[r2SCAN+rVV10] α-cristobalite SiO₂(101) surface with 4.9 single silanol groups per nm², loss peak (mostly the O-H stretch of weakly hydrogen-bonded OH bonded to Si; the lower in wavenumber of 2 such) in the infrared difference spectrum (after less before, reacting groups only, field normal to the surface, 20 cm-1 line width) of the step O-HfBr3* + H → O-HfBr2* + HBr (earlier: HfBr4 binds at O-H and loses Br as HBr), 1.6 nm² cell (remark: such values missed their lab check in r2SCAN+rVV10; the product may have lower forms): wave number (harmonic) = 3627 cm⁻¹